According to harmonic transition-state theory on optB88-vdW//rev-vdW-DF2, the reaction cyclo[C(CHO)CHCHCHCH]* + O* → cyclo[C(CO)CHCHCHCH]* + OH* on Rh(100) (remark: the same calculation in rev-vdW-DF2 missed its lab check on barriers) has a log10 of the forward rate constant in s⁻¹ at 200 °C, per site at unit coverages of 3.6, a log10 of the forward rate constant in s⁻¹ at 300 °C, per site at unit coverages of 5.1, a log10 of the forward rate constant in s⁻¹ at 400 °C, per site at unit coverages of 6.2 and a log10(k_rev/s⁻¹) at 300 °C, per site at unit coverages of 5.1.